Calculated properties

compound, symmetry, system, theory, remark, result
zinc monosulfide, -, "Zn-vacancy-assisted migration of Zn-site Li, zinc-blende, 3- charge state", CCSD(T) embedded in RPA+, "The guest and the vacancy have formal charges of one sign, so they may repel, and be kept together only by the definition; this method missed its lab check", barrier to long-range migration in 3D 1.20 eV
NiNb₂Se₅, Cmcm, -, r2SCAN+rVV10, -, shortest Ni–Se bond length 2.31 angstrom; shortest Nb–Se bond length 2.56 angstrom
Cu3Au-type Pt₃Sc, -, "neutral point defect v_{Sc}, Sc-rich conditions", DFT (r2SCAN), -, energy of formation with atoms fixed at their unrelaxed positions 5.57 eV; change in total magnetization 0.0 Bohr magnetons
Na3Fe(CO3)(PO4), P21/m, "(010) surface, ending in half a plane of Na over O", r2SCAN+U, -, sphere-integrated magnetisation of the outermost iron atoms 3.37 Bohr magnetons
Zn₂CaAs₂, P3̄m1, point defect v_{As}, r2SCAN with HSE06 band edges, -, FWHM at 300 K of the luminescence from hole capture by a centre of charge 0 0.29 eV
AlAgTeSe, I2₁2₁2₁, small hole polaron, r2SCAN+rVV10, no self-trapped carrier was found, E_trap 0.00 eV
(100)-oriented TbLiO₂ surface, Pnma, "terminated by O over Tb, from the bulk band edges", hybrid DFT (HSE06), 4f levels left out, CBM depth below vacuum 1.3 eV
CaSnSiO5, C2/c, "(100) surface, ending in O over O and CaSnSiO, from the bulk band edges", hybrid DFT (HSE06), -, CBM depth below vacuum 2.6 eV
SnZn₂SiP₄, I4̄, point defect v_{P}, r2SCAN with HSE06 band edges, -, donor level (+1/0) above Ev 0.86 eV; donor level (+1/0) below Ec 1.09 eV; acceptor level (0/-1) above Ev 1.35 eV; acceptor level (0/-1) below Ec 0.59 eV
HfNbCoSi2, C2/m, "(20-1) surface, ending in Hf over NbSi", DFT (r2SCAN), -, specific surface energy 2.1 J m⁻²
PdCo₈S₈, Fm3̄m, -, DFT (r2SCAN), -, V/N 14 Å3/atom
germanium, -, (C_{Ge}–Fᵢ) defect complex, hybrid DFT (HSE06), -, "binding energy of the complex (C_{Ge}× + Fᵢ• ⇌ (C_{Ge}-Fᵢ)•, isolated defects minus complex) 0.40 eV; binding energy of the complex (C_{Ge}× + Fᵢ′ ⇌ (C_{Ge}-Fᵢ)′, isolated defects minus complex) 0.14 eV"